Calculated properties

RaAc2Pd2Pt [Cmcm], (010) face / RPBE / RPBE-calculated oxygen adsorption energy ΔE_O*: -0.45 eV
AcNi2Ga3 [Cmcm], (110) face / RPBE / RPBE-calculated oxygen adsorption energy ΔE_O*: -1.03 eV
IrTe2 [Pnma], (100) surface / RPBE / RPBE-calculated oxygen adsorption energy ΔE_O*: 1.83 eV / OH adsorption energy (RPBE): 0.70 eV / ΔE_O* − ΔE_OH* from RPBE: 1.13 eV
ScZrNi2Pb2 [P-4m2], (001) face / RPBE / RPBE-calculated oxygen adsorption energy ΔE_O*: -1.18 eV